DFT results

With PBE+D3, we obtain for a β-AgMgSb(100) slab (4.5 Å film) (remark: doubtful: it includes the strain energy of another functional's geometry) a surface energy of 0.6 J/m².